First-principles data

Compound; Symmetry; Theory; Density of states within about 0.2 eV of the Fermi level [states/eV per atom]; Mean Fermi velocity [10⁵ m/s]
cubic Ag3Zn; Pm-3m; LAK; 0.272; 12.92